Compound; Space group; System; Functional; Remark; Result
Mg5Pd3Bi; P63/mcm; -; DFT-PBE; -; magnetic moment 0.0 μB/atom
intermetallic Ta2Co2In; #127; -; DFT-r2SCAN; -; "shear modulus 95 GPa; E 244 GPa"
CoLiGeO4; #91; -; r2SCAN+U; -; magnetic moment 0.0 μB/atom
KAuTe (potassium gold telluride); #194; -; HSEsol; -; E_f -0.7 eV per atom
C14 Be2V; -; NM calculation; DFT-r2SCAN; -; average volume per atom 10 Å^3/atom
Cr2Mn3Si3O12 garnet; -; -; r2SCAN+U; the magnetic order is undecided; "max. atomic moment 4.39 Bohr magnetons; net magnetization 1.20 T"
Sr2FeRuO6 (strontium iron ruthenium oxide); #127; -; DFT-r2SCAN; -; calculated energy band gap 0.0 eV
Rb2K4O3 (rubidium potassium oxide); #164; -; DFT-r2SCAN; -; calculated minimum direct energy gap 2.40 eV
BaPtSb; P63/mmc; -; DFT-r2SCAN; -; incompressibility 64 GPa
RbBi2F7; Pmmn; -; DFT-HSE06; -; calculated minimum direct energy gap 6.20 eV
Ba2CoRuO6 (barium cobalt ruthenium oxide); #139; -; r2SCAN+U; -; average volume per atom 13 Å^3/atom
Co2MnS4 (cobalt manganese sulfide); #227; -; DFT-PBE; -; "max. atomic moment 3.43 Bohr magnetons; net magnetization 0.00 T; FM stabilisation energy against the most favourable competing order -180 meV per magnetic atom"
Cs2TiW3O12 (cesium titanium tungsten oxide); #166; temperature: 1200; PET-MAD; -; mean CLTE, 300 K to 1200 K (MD, universal potential) 6.8 ×10⁻⁶ K⁻¹
anti-Ruddlesden-Popper Ca4Sb2O; #139; -; DFT-HSE06; -; calculated energy band gap 1.5 eV
CsCrI3 (cesium chromium iodide); #15; -; DFT-PBE; -; calculated energy band gap 0.4 eV
Ac2CuTcO6; P21/c; -; DFT-r2SCAN; -; "density 9.05 g/cc; signed distance to the hull of all other phases (positive above) -16 meV atom⁻¹; atomization energy per atom 6.00 eV per atom"